r²SCAN gives TiP2O7 (P21/c, no. 14) a number of 3d electrons per titanium atom in filled states of 1.9, a normalized first moment of the occupied Ti 3d projected density of states about the VBM of -3.84 eV, a number of 3p electrons per phosphorus atom in filled states of 1.0, a normalized first moment of the occupied P 3p projected density of states about the VBM of -5.31 eV, a number of 2p electrons per oxygen atom in filled states of 5.0 and a normalized first moment of the occupied O 2p projected density of states about the VBM of -2.90 eV. r²SCAN predicts that Ni9AlSb2 (P4/mmm, no. 123) has a number of 3d electrons per nickel atom in filled states of 8.9, a centroid of the occupied Ni 3d PDOS (E_F = 0) of -2.03 eV, a number of 3p electrons per aluminum atom in filled states of 2.4, a centroid of the occupied Al 3p PDOS (E_F = 0) of -4.31 eV, a number of 5s electrons per antimony atom in filled states of 1.6 and a centroid of the occupied Sb 5s PDOS (E_F = 0) of -11.08 eV. r²SCAN predicts that RuIn2 (P4/mmm, no. 123) has a number of 4d electrons per ruthenium atom in filled states of 7.6, a centroid of the occupied Ru 4d PDOS (E_F = 0) of -2.10 eV, a number of 5s electrons per indium atom in filled states of 1.0, a centroid of the occupied In 5s PDOS (E_F = 0) of -6.22 eV, a number of 5p electrons per indium atom in filled states of 1.9 and a centroid of the occupied In 5p PDOS (E_F = 0) of -3.58 eV. r2SCAN+U predicts that CaMg14TiO16 (Pmmm, no. 47) has a number of 3d electrons per titanium atom in filled states of 2.7, a normalized first moment of the occupied Ti 3d projected density of states about the VBM of -1.91 eV, a number of 2p electrons per oxygen atom in filled states of 5.5 and a normalized first moment of the occupied O 2p projected density of states about the VBM of -6.00 eV. r2SCAN+U predicts that Cu3Mn(SeO3)4 (P-1, no. 2) has a number of 2p electrons per oxygen atom in filled states of 4.8 and a normalized first moment of the occupied O 2p projected density of states about the VBM of -4.05 eV. r²SCAN predicts that Ba2SrBi6Ta6O27 (Immm) has a number of 5d electrons per tantalum atom in filled states of 2.4, a normalized first moment of the occupied Ta 5d projected density of states about the VBM of -3.82 eV, a number of 2p electrons per oxygen atom in filled states of 5.0 and a normalized first moment of the occupied O 2p projected density of states about the VBM of -2.49 eV. r²SCAN predicts that Ti8PdAu3 (P4/mmm, no. 123) has a number of 3d electrons per titanium atom in filled states of 2.9, a centroid of the occupied Ti 3d PDOS (E_F = 0) of -1.47 eV, a number of 4d electrons per palladium atom in filled states of 9.2, a centroid of the occupied Pd 4d PDOS (E_F = 0) of -4.08 eV, a number of 5d electrons per gold atom in filled states of 9.6 and a centroid of the occupied Au 5d PDOS (E_F = 0) of -5.36 eV. r2SCAN+rVV10 predicts that RbAgOsCl6 (P1) has a number of 3p electrons per chlorine atom in filled states of 5.4 and a normalized first moment of the occupied Cl 3p projected density of states about the VBM of -3.56 eV. r2SCAN+rVV10 gives Sc2At2Cl (C2/m, no. 12) a number of 3d electrons per scandium atom in filled states of 1.8, a normalized first moment of the occupied Sc 3d projected density of states about the VBM of -1.72 eV, a number of 6p electrons per astatine atom in filled states of 5.3, a normalized first moment of the occupied At 6p projected density of states about the VBM of -3.35 eV, a number of 3p electrons per chlorine atom in filled states of 5.4 and a normalized first moment of the occupied Cl 3p projected density of states about the VBM of -5.93 eV. r2SCAN+rVV10 predicts that La2MnScSe6 (P21/c, no. 14) has a number of 5d electrons per lanthanum atom in filled states of 1.8, a number of 4f electrons per lanthanum atom in filled states of 0.2, a centroid of the occupied La 4f PDOS (E_F = 0) of -1.54 eV, a number of 3d electrons per manganese atom in filled states of 5.3, a centroid of the occupied Mn 3d PDOS (E_F = 0) of -3.33 eV and a number of 3d electrons per scandium atom in filled states of 1.7. r2SCAN+rVV10 gives Li(NH3)I (Cmc21, no. 36) a number of 2p electrons per nitrogen atom in filled states of 4.4, a normalized first moment of the occupied N 2p projected density of states about the VBM of -4.50 eV, a number of 1s electrons per hydrogen atom in filled states of 0.5, a normalized first moment of the occupied H 1s projected density of states about the VBM of -6.07 eV, a number of 5p electrons per iodine atom in filled states of 5.7 and a normalized first moment of the occupied I 5p projected density of states about the VBM of -0.65 eV. r²SCAN gives Ca2Cu3In (Fmmm, no. 69) a number of 3d electrons per copper atom in filled states of 9.8, a centroid of the occupied Cu 3d PDOS (E_F = 0) of -2.86 eV, a number of 5s electrons per indium atom in filled states of 1.6, a centroid of the occupied In 5s PDOS (E_F = 0) of -5.67 eV, a number of 5p electrons per indium atom in filled states of 3.1 and a centroid of the occupied In 5p PDOS (E_F = 0) of -1.99 eV.